1. La2BiO2 [I4/mmm, tetragonal], point defect Re_{Bi}, 1 of 5 replaced: r²SCAN ΔE_sub 5.59 eV
2. Au8Sn [I4/mmm, tetragonal], point defect Bi_{Sn}, 1 of 8 replaced: r²SCAN ΔE_sub 0.46 eV
3. α-MgAgSb, point defect Au_{Ag} (9-fold site), 1 of 8 replaced: GGA-PBEsol ΔE_sub -0.41 eV
4. 2H-WSe2 [P63/mmc, hexagonal], point defect Ce_{W}, 1 of 8 replaced: PET-OMat-S+D3(BJ) (machine-learned potential) ΔE_sub -0.03 eV
5. Ca5In [P4/mmm, tetragonal], point defect Pb_{In}, 1 of 4 replaced: r²SCAN+rVV10 (remark: doubtful) ΔE_sub -0.29 eV
6. Ta2GaC MAX phase [P63/mmc], La substituting for Ta, 1 in 16: r²SCAN+SOC (remark: doubtful: it includes the strain energy of another functional's geometry) ΔE_sub 2.44 eV
7. orthorhombic Pt3Si, point defect Ga_{Si}, 1 of 8 replaced: HSE ΔE_sub 0.41 eV
8. W4Se3Te5 [P3m1, trigonal], point defect As_{Te} (site 3 of 5), 1 of 15 replaced: r²SCAN+rVV10 ΔE_sub 0.53 eV